vdW-DF2 run on ZnCd₃S₂Se₂ (space group Cm) finished: E_mix (ref. Cd₂SSe and Zn₂SSe, both Cm) = 13.47 meV/atom